DFT results

| formula | case | method | remark | log10(k_rev/s⁻¹) at 300 °C, per site at unit coverages |
|---|---|---|---|---|
| dissociation of adsorbed RhH(CO)4 into adsorbed Rh(CO)4 and H on CO-precovered Rh(111) (6.0 CO per nm²) | in-plane cell area 1.01 nm² | harmonic transition-state theory on r²SCAN+rVV10//rev-vdW-DF2 | the same calculation in rev-vdW-DF2 missed its lab check on clean surfaces' barriers; a ligand is bound by another atom than usual; the layer rearranges into a higher form than its reference, and a lower one may exist; the slab's lower magnetic state isn't used | 3.9 |
| Mo(C6H6)* → Mo* + C6H6* on the Mo(321) surface | - | harmonic transition-state theory on rev-vdW-DF2 | this method missed its lab check on barriers | 10.1 |
| the reaction Ru(C2H5)Cp(CO)2* + O* → Ru(C2H4)Cp(CO)2* + OH* on Ru(10-15) | - | harmonic transition-state theory on r²SCAN+rVV10//rev-vdW-DF2 | the same calculation in rev-vdW-DF2 missed its lab check on barriers; an adsorbate's ring lies on the surface, and has nearly left its metal | -18.8 |